At the LAK on r2SCAN geometries level, an O atom (bonded to 2 Ga; to 3 Ga without the defect; 1.44 Å from the defect) at interstitial H (charge +1; as a hydroxyl; nearest metals Ga at 2.3 Å, Ga at 2.6 Å, Ga at 2.8 Å, Ga at 2.8 Å and Ga at 2.8 Å) in amorphous oxide of In and Ga in the atomic ratio 1:5 (remark: such values missed their lab check; a learned potential made the glass; the sign means little, as η is near 1) shows a quadrupole coupling C_Q of ¹⁷O of 5.13 MHz.

At the LAK on r2SCAN geometries level, an O atom (bonded to 3 Ga and 1 Zn at 1.89 to 2.26 Å) in amorphous In-Ga-Zn-O (In:Ga:Zn = 1:4:1) (defect-free, melt-quenched sample 8) (remark: such values missed their lab check; a learned potential made the glass; the sign means little, as η is near 1) shows a quadrupole coupling C_Q of ¹⁷O of 2.61 MHz.

According to r²SCAN, an O atom (bonded to 3 In and 1 Zn; 3.19 Å from the defect) at an O vacancy holding two H (charge +2; as one H on metal and a hydroxyl; the missing O was bonded to 3 In; nearest metals In at 2.0 Å, In at 2.1 Å, In at 2.3 Å, Zn at 3.4 Å and In at 3.6 Å) in amorphous oxide of In and Zn in the atomic ratio 5:1 (remark: such values missed their lab check; a learned potential made the glass) has a quadrupole coupling C_Q of ¹⁷O of -3.19 MHz and a field-gradient asymmetry η of 0.53.

At the r²SCAN level, an O atom (bonded to 2 In and 2 Zn; 2.90 Å from the defect) at interstitial H (charge -1; as H on metal; nearest metals Zn at 1.7 Å, In at 2.1 Å, In at 3.0 Å, Zn at 3.3 Å and In at 3.9 Å) in amorphous In-Zn oxide (In:Zn = 2:1) (remark: such values missed their lab check; a learned potential made the glass; usually not the lowest form at this charge) shows a quadrupole coupling C_Q of ¹⁷O of 1.26 MHz and a field-gradient asymmetry η of 0.32.

At the LAK on r2SCAN geometries level, an O atom (bonded to 3 In at 2.03 to 2.13 Å) in amorphous In-Ga oxide (In:Ga = 2:1) (defect-free, quenched sample 8) (remark: such values missed their lab check; a learned potential made the glass) shows a quadrupole coupling C_Q of ¹⁷O of 4.49 MHz.

At the r²SCAN level, an O atom (bonded to 1 In, 1 Ga and 2 Zn; 3.34 Å from the defect) at interstitial H (charge -1; as a hydroxyl; nearest metals Zn at 2.6 Å, Zn at 2.6 Å, In at 2.6 Å, In at 2.6 Å and Ga at 2.7 Å) in amorphous In-Ga-Zn-O (In:Ga:Zn = 5:1:3) (remark: such values missed their lab check; a learned potential made the glass; metals trap two of the electrons, and in HSE06 such forms are almost never as stable as charge +1; includes a lasting rearrangement of the glass) shows a quadrupole coupling C_Q of ¹⁷O of -2.63 MHz and a field-gradient asymmetry η of 0.43.

At the HSE06 on r2SCAN geometries level, an O atom (bonded to 2 In and 1 Ga; 3.06 Å from the defect) at an O vacancy with one H 3.5 Å away (charge -1; as H on metal; the missing O was bonded to 3 In and 1 Ga; the metals nearest to the vacant site are In at 1.6 Å, In at 1.8 Å, In at 2.2 Å, Zn at 3.5 Å and Ga at 3.6 Å) in amorphous InGaZnO4 (remark: such values missed their lab check; a learned potential made the glass; metals trap two of the electrons, and in HSE06 such forms are almost never as stable as charge +1) shows a quadrupole coupling C_Q of ¹⁷O of 4.71 MHz.

At the LAK on r2SCAN geometries level, an O atom (bonded to 2 Ga and 1 Zn at 1.86 to 1.95 Å) (the higher in coupling of 2 such) in amorphous oxide of Ga and Zn in the atomic ratio 2:1 (defect-free, melt-quenched sample 5) (remark: such values missed their lab check; a learned potential made the glass) shows a quadrupole coupling C_Q of ¹⁷O of 5.55 MHz.

According to r²SCAN, an O atom (bonded to 1 In, 1 Ga and 2 Zn; 3.60 Å from the defect) at an O vacancy holding one H (charge -1; as H on metal; the missing O was bonded to 1 In and 3 Zn; nearest metals Zn at 1.7 Å, In at 1.8 Å, Zn at 2.2 Å, Zn at 2.5 Å and Zn at 3.5 Å) in amorphous In-Ga-Zn-O (In:Ga:Zn = 1:1:2) (remark: such values missed their lab check; a learned potential made the glass; it may ionize in a larger cell; metals trap two of the electrons, and in HSE06 such forms are almost never as stable as charge +1) has a quadrupole coupling C_Q of ¹⁷O of -2.08 MHz and a field-gradient asymmetry η of 0.82.

According to LAK on r2SCAN geometries, an O atom (bonded to 3 Ga; 2.94 Å from the defect) at an O vacancy holding one H (charge +1; as H on metal; the missing O was bonded to 2 Ga and 1 Zn; nearest metals Ga at 1.8 Å, Ga at 2.2 Å, Zn at 2.4 Å, Ga at 2.9 Å and Ga at 3.1 Å) in amorphous oxide of Ga and Zn in the atomic ratio 5:1 (remark: such values missed their lab check; a learned potential made the glass) has a quadrupole coupling C_Q of ¹⁷O of 5.42 MHz.

According to HSE06 on r2SCAN geometries, an O atom (bonded to 1 In, 1 Ga and 1 Zn; 3.72 Å from the defect) at interstitial H (charge -1; as a hydroxyl; nearest metals In at 2.5 Å, In at 2.5 Å, Zn at 2.9 Å, In at 2.9 Å and Zn at 3.0 Å) in amorphous In-Ga-Zn-O (In:Ga:Zn = 2:1:3) (remark: such values missed their lab check; a learned potential made the glass; metals trap two of the electrons, and in HSE06 such forms are almost never as stable as charge +1; includes a lasting rearrangement of the glass) has a quadrupole coupling C_Q of ¹⁷O of 4.37 MHz.

At the LAK on r2SCAN geometries level, an O atom (bonded to 1 Ga and 2 Zn; to 1 Ga and 3 Zn without the defect; 2.82 Å from the defect) at an O vacancy holding two H (charge 0; as two H on metals; the missing O was bonded to 1 Ga and 3 Zn; nearest metals Ga at 1.8 Å, Zn at 2.0 Å, Zn at 2.7 Å, Zn at 2.8 Å and Zn at 3.1 Å) in amorphous Ga-Zn oxide (Ga:Zn = 1:5) (remark: such values missed their lab check; a learned potential made the glass) shows a quadrupole coupling C_Q of ¹⁷O of 2.01 MHz.

According to r²SCAN, an O atom (of a hydroxyl; neighbours Zn at 2.11 Å (which has 5 O), Zn at 2.13 Å (4 O), In at 2.32 Å (5 O); H at 0.989 Å; 0.99 Å from the defect) at interstitial H (charge +1; as a hydroxyl; nearest metals Zn at 2.4 Å, Zn at 2.5 Å, Zn at 2.6 Å, In at 2.7 Å and Zn at 3.0 Å) in amorphous In-Zn oxide (In:Zn = 1:2) (remark: such values missed their lab check; a learned potential made the glass) has a quadrupole coupling C_Q of ¹⁷O of -4.50 MHz and a field-gradient asymmetry η of 0.77.

According to HSE06 on r2SCAN geometries, an O atom (neighbours Ga at 1.82 Å (which has 4 O), Zn at 1.90 Å (4 O), In at 2.18 Å (5 O); 3.05 Å from the defect) at an O vacancy (charge 0; the missing O was bonded to 2 Ga and 1 Zn; nearest metals Ga at 1.7 Å, Ga at 1.7 Å, Zn at 2.8 Å, Ga at 3.2 Å and Ga at 3.3 Å) in amorphous In-Ga-Zn-O (In:Ga:Zn = 1:3:2) (remark: such values missed their lab check; a learned potential made the glass) has a quadrupole coupling C_Q of ¹⁷O of 5.25 MHz and a field-gradient asymmetry η of 0.66.

At the LAK on r2SCAN geometries level, an O atom (bonded to 1 In, 1 Ga and 1 Zn; 3.47 Å from the defect) at interstitial H (charge +1; as a hydroxyl; nearest metals Ga at 2.4 Å, In at 2.6 Å, Ga at 2.7 Å, Ga at 2.7 Å and In at 3.2 Å) in amorphous In-Ga-Zn-O (In:Ga:Zn = 3:2:1) (remark: such values missed their lab check; a learned potential made the glass) shows a quadrupole coupling C_Q of ¹⁷O of 4.28 MHz.

At the LAK on r2SCAN geometries level, an O atom (bonded to 1 In and 2 Ga; 2.70 Å from the defect) at interstitial H (charge -1; as H on metal; nearest metals In at 1.8 Å, Ga at 2.9 Å, Ga at 3.0 Å, Ga at 3.2 Å and Ga at 3.3 Å) in amorphous In-Ga oxide (In:Ga = 1:1) (remark: such values missed their lab check; a learned potential made the glass; usually not the lowest form at this charge) shows a quadrupole coupling C_Q of ¹⁷O of 4.88 MHz.

According to r²SCAN, an O atom (bonded to 2 Ga and 2 Zn; 2.63 Å from the defect) at an O vacancy holding one H (charge -1; as H on metal; the missing O was bonded to 2 Ga and 2 Zn; nearest metals Ga at 1.7 Å, Zn at 2.1 Å, Ga at 2.3 Å, Zn at 2.4 Å and Zn at 2.8 Å) in amorphous oxide of Ga and Zn in the atomic ratio 1:1 (remark: such values missed their lab check; a learned potential made the glass; it may ionize in a larger cell; metals trap two of the electrons) has a quadrupole coupling C_Q of ¹⁷O of 2.24 MHz and a field-gradient asymmetry η of 0.20.

According to LAK on r2SCAN geometries, an O atom (bonded to 3 Ga; 3.87 Å from the defect) at an O vacancy (charge 0; the missing O was bonded to 1 In and 2 Ga; nearest metals In at 1.6 Å, Ga at 1.7 Å, Ga at 2.4 Å, Ga at 3.2 Å and Ga at 3.7 Å) in amorphous oxide of In and Ga in the atomic ratio 1:2 (remark: such values missed their lab check; a learned potential made the glass) has a quadrupole coupling C_Q of ¹⁷O of 6.24 MHz.

At the LAK on r2SCAN geometries level, an O atom (bonded to 3 In; 3.49 Å from the defect) at an O vacancy holding one H (charge -1; as H on metal; the missing O was bonded to 4 In; nearest metals In at 2.2 Å, In at 2.3 Å, In at 2.5 Å, In at 2.6 Å and Ga at 3.5 Å) in amorphous In-Ga-Zn oxide (In:Ga:Zn = 3:1:1) (remark: such values missed their lab check; a learned potential made the glass; it may ionize in a larger cell; metals trap two of the electrons, and in HSE06 such forms are almost never as stable as charge +1) shows a quadrupole coupling C_Q of ¹⁷O of 5.13 MHz.

At the HSE06 on r2SCAN geometries level, an O atom (bonded to 2 Ga and 2 Zn; 3.99 Å from the defect) at interstitial H (charge +1; as a hydroxyl; nearest metals Zn at 2.4 Å, Zn at 2.5 Å, Ga at 2.6 Å, Zn at 2.7 Å and Ga at 3.4 Å) in amorphous oxide of Ga and Zn in the atomic ratio 1:2 (remark: such values missed their lab check; a learned potential made the glass; includes a lasting rearrangement of the glass) shows a quadrupole coupling C_Q of ¹⁷O of -2.89 MHz.

According to r²SCAN, an O atom (neighbours In at 2.10 Å (which has 5 O), In at 2.18 Å (5 O), In at 2.35 Å (5 O), In at 2.38 Å (5 O); 2.6 Å from the defect) at an O vacancy holding two H (charge 0; as two H on metals; the missing O was bonded to 4 In; nearest metals In at 2.2 Å, In at 2.2 Å, In at 2.2 Å, In at 2.4 Å and In at 3.7 Å) in amorphous oxide of In and Ga in the atomic ratio 3:1 (remark: such values missed their lab check; a learned potential made the glass) has a quadrupole coupling C_Q of ¹⁷O of -1.76 MHz and a field-gradient asymmetry η of 0.35.

According to LAK on r2SCAN geometries, an O atom (bonded to 4 Zn at 1.86 to 1.97 Å) in amorphous oxide of In and Zn in the atomic ratio 1:5 (defect-free, melt-quenched sample 6) (remark: such values missed their lab check; a learned potential made the glass) has a quadrupole coupling C_Q of ¹⁷O of -1.93 MHz.

According to LAK on r2SCAN geometries, an O atom (bonded to 2 Ga and 1 Zn; 3.09 Å from the defect) at an O vacancy (charge +2; the missing O was bonded to 3 In; nearest metals In at 2.2 Å, In at 2.4 Å, In at 2.7 Å, Ga at 2.8 Å and Zn at 3.3 Å) in amorphous In-Ga-Zn-O (In:Ga:Zn = 2:3:1) (remark: such values missed their lab check; a learned potential made the glass) has a quadrupole coupling C_Q of ¹⁷O of 5.79 MHz.

According to r²SCAN, an O atom (bonded to 3 Ga; 3.80 Å from the defect) at interstitial H (charge -1; as H on metal; nearest metals Ga at 1.5 Å, Ga at 2.6 Å, Ga at 2.6 Å, Ga at 2.7 Å and Ga at 3.4 Å) in amorphous Ga2O3 (remark: such values missed their lab check; a learned potential made the glass; usually not the lowest form at this charge) has a quadrupole coupling C_Q of ¹⁷O of 2.82 MHz and a field-gradient asymmetry η of 0.43.

At the r2SCAN with semicore states level, an O atom (bonded to 4 In at 2.07 to 2.41 Å) in amorphous In2O3 (defect-free, melt-quenched sample 7) (remark: such values missed their lab check; a learned potential made the glass) shows a quadrupole coupling C_Q of ¹⁷O of -3.06 MHz.

According to r²SCAN, an O atom (bonded to 1 In and 2 Ga; 3.17 Å from the defect) at interstitial H (charge -1; as a hydroxyl; nearest metals In at 2.6 Å, In at 2.6 Å, Ga at 2.7 Å, Ga at 2.8 Å and Ga at 3.0 Å) in amorphous In-Ga-Zn-O (In:Ga:Zn = 1:2:1) (remark: such values missed their lab check; a learned potential made the glass; metals trap two of the electrons, and in HSE06 such forms are almost never as stable as charge +1; includes a lasting rearrangement of the glass) has a quadrupole coupling C_Q of ¹⁷O of 5.79 MHz and a field-gradient asymmetry η of 0.48.

At the LAK on r2SCAN geometries level, an O atom (bonded to 1 In, 1 Ga and 1 Zn; 3.19 Å from the defect) at an O vacancy holding one H (charge -1; as H on metal; the missing O was bonded to 1 Ga and 3 Zn; nearest metals Zn at 1.5 Å, Ga at 1.7 Å, Zn at 2.0 Å, Zn at 2.3 Å and Ga at 3.5 Å) in amorphous In-Ga-Zn-O (In:Ga:Zn = 1:3:6) (remark: such values missed their lab check; a learned potential made the glass; metals trap two of the electrons, and in HSE06 such forms are almost never as stable as charge +1) shows a quadrupole coupling C_Q of ¹⁷O of 5.20 MHz.

At the r²SCAN level, an O atom (bonded to 4 Zn; 3.73 Å from the defect) at interstitial H (charge +1; as a hydroxyl; nearest metals Zn at 2.4 Å, Zn at 2.4 Å, Zn at 2.5 Å, Zn at 2.5 Å and In at 3.0 Å) in amorphous In-Zn oxide (In:Zn = 1:3) (remark: such values missed their lab check; a learned potential made the glass; includes a lasting rearrangement of the glass; the sign means little, as η is near 1) shows a quadrupole coupling C_Q of ¹⁷O of 2.53 MHz and a field-gradient asymmetry η of 0.98.

According to HSE06 on r2SCAN geometries, an O atom (neighbours Ga at 1.85 Å (which has 4 O), Zn at 1.96 Å (4 O), In at 2.17 Å (6 O), In at 2.43 Å (4 O); 3.01 Å from the defect) at an O vacancy with one H 2.5 Å away (charge -1; as H on metal; the missing O was bonded to 3 In and 1 Ga; the metals nearest to the vacant site are Ga at 1.6 Å, In at 2.1 Å, In at 2.2 Å, In at 2.4 Å and In at 3.6 Å) in amorphous In-Ga-Zn-O (In:Ga:Zn = 10:1:1) (remark: such values missed their lab check; a learned potential made the glass; the structure isn't a minimum in HSE06; metals trap two of the electrons, and in HSE06 such forms are almost never as stable as charge +1) has a quadrupole coupling C_Q of ¹⁷O of 2.29 MHz and a field-gradient asymmetry η of 0.39.

According to HSE06 on r2SCAN geometries, an O atom (bonded to 4 In; 2.35 Å from the defect) at an O vacancy (charge +2; the missing O was bonded to 4 In; nearest metals In at 2.0 Å, In at 2.3 Å, In at 2.5 Å, In at 2.6 Å and In at 3.1 Å) in amorphous In-Ga-Zn oxide (In:Ga:Zn = 4:1:1) (remark: such values missed their lab check; a learned potential made the glass; includes a lasting rearrangement of the glass) has a quadrupole coupling C_Q of ¹⁷O of 1.92 MHz.